| formula | system | functional | result |
|---|---|---|---|
| one Xe atom on free-standing monolayer h-BN with a 16-atom hole (four rings, fused as in pyrene) whose 10 rim atoms each carry one H | the relaxed defect's two sides differ, and one is called the upper, in its physisorption well on the upper side | r²SCAN+rVV10 | calculated zone-center energy gap in a periodic sheet of 122 atoms 5.04 eV |
| one carbon atom on suspended defect-free monolayer 1H-WS2 | at the point of landing | r²SCAN+rVV10 | calculated zone-center energy gap in a periodic sheet of 81 atoms 1.67 eV |
| one Ne atom on free-standing pristine monolayer InSe | in the physisorbed state | r²SCAN+rVV10 | calculated zone-center energy gap in a periodic sheet of 64 atoms 2.14 eV |